| Crystal | Case | Theory | Remark | Result |
|---|---|---|---|---|
| hydroxylated alpha-phase Al2O3(1-102) carrying 4.1 on-top OH and 4.1 bridging OH per nm² | etch step *Al + *OH + HCl(g) → *Al-Cl + H2O(g) (HCl turning OH into H2O), 1.22 nm² cell | HSE06-D3(BJ)//r²SCAN+rVV10 | not checked against measurements | reaction energy (from the separated reactants to the separated products) -0.13 eV; reaction energy (from the separated reactants to the separated products, at the best site found) -0.47 eV; reaction energy (from the separated reactants to the adsorbed products, before desorption) -1.71 eV |
| WCl5 adsorbed on low-cristobalite SiO2(101) with a surface Si–CH3 density of 4.9 nm⁻² | coverage 0.61 per nm², reacted: split into WCH3Cl4 (with CH3 from the surface, unbound) and Cl (on Si), 1 W-Cl bond opened | ωB97M-V//r²SCAN+rVV10 | not checked against measurements; other products may be lower | reactive adsorption energy from the gas (negative if exothermic) -0.62 eV |